Calculated properties

* NiAs-type PtSn [No. 194], neutral Pt monovacancy, in the tin-rich limit, using a cell of 32 atoms: GGA-PBEsol formation energy E_f 0.2 eV